Calculated properties

SiO2/Si0.75Ge0.25(110) strained to Si, Si dangling bond (backed by three Si, a centre of the Pb family) near the interface, 0.7 Å into the Si0.75Ge0.25 from interface 2, total charge 0, reaction: Si• + HF → Si-F + H by r²SCAN+rVV10 (remark: one path at one site in one model; not checked against measurements) -> reaction energy at infinite separation of reactants and products 0.41 eV
amorphous indium-gallium oxide (3:1 In:Ga), O atom (bonded to 4 In at 2.11 to 2.31 Å), defect-free, quenched sample 5 by r²SCAN with semicore states (remark: such values missed their lab check; a learned potential made the glass) -> ¹⁷O quadrupolar coupling constant C_Q -2.24 MHz
amorphous 2:3:1 indium-gallium-zinc oxide, Ga atom (with a share of the trapped electrons; neighbours O at 1.93, 1.97, 2.04 and 2.25 Å; nearest metal Ga at 2.38 Å; 4.48 Å from the defect) at interstitial H (charge -1; as a hydroxyl; nearest metals Ga at 2.1 Å, Ga at 2.3 Å, In at 2.4 Å, Zn at 2.7 Å and Zn at 3.2 Å) by r²SCAN (remark: a learned potential made the glass; the structure isn't a minimum in HSE06; metals trap two of the electrons, and in HSE06 such forms are almost never as stable as charge +1) -> sphere-projected s population difference for the same atom (defective minus defect-free) 0.09
wurtzite AlN, aluminum-site germanium next to nitrogen-site carbon, charge -1, spin 1/2, about Cs symmetry, nucleus: C with 1 Ge at 1.91 Å and 3 Al at 1.93 to 1.95 Å, part of the defect, 1.91 Å from the atom with the most spin by HSE (remark: this charge is never the stable one) -> net spin within the atom's Voronoi cell 0.003 electrons
beryllium and titanium co-doped zinc blende GaN, 4.17 at.% Be and 4.17 at.% Ti on the cation sublattice, stress-free, one quasi-random Ga44Be2Ti2N48 cell by LDA (remark: not checked against measurements) -> lattice parameter a 4.441 Å
the second intermediate in the aqueous cleavage of the Si-O bond of Si(OH)3-OH by H2PO4⁻, 3 further explicit waters, etchant at 1 mol/L, associative path; at this point: adduct by B3LYP-D4/C-PCM -> Si–O(leaving group) distance 1.668 Å
amorphous indium-zinc oxide (1:5 In:Zn), O atom (bonded to 2 In and 3 Zn; 3.85 Å from the defect) at an O vacancy holding one H (charge +1; as H on metal; the missing O was bonded to 2 In and 2 Zn; nearest metals Zn at 1.9 Å, In at 2.2 Å, In at 2.4 Å, Zn at 2.7 Å and Zn at 3.6 Å) by r²SCAN (remark: such values missed their lab check; a learned potential made the glass) -> ¹⁷O quadrupolar coupling constant C_Q -1.05 MHz, η_Q 0.85
H-free amorphous silicon oxycarbide with 9 at.% C (Si42C10O64 model), reaction Si-C + CH3OH → Si-OCH3 + H-C of one molecule with one Si-C bond, at one 1.92 Å bond picked as typical, with the attacked Si bonded to 2 O and 2 C, and the leaving C to 4 Si at angles of 100°, 110° and 113° to the bond, at the transition state by r²SCAN+rVV10 (remark: the glass is a bond-switching model) -> Bader effective charge of the Si being attacked 3.03 e, partial charge (Bader) on the leaving C -2.35 e, Bader charge of the molecule-derived O -1.34 e, atoms-in-molecules (AIM) net charge of the transferred hydrogen 0.37 e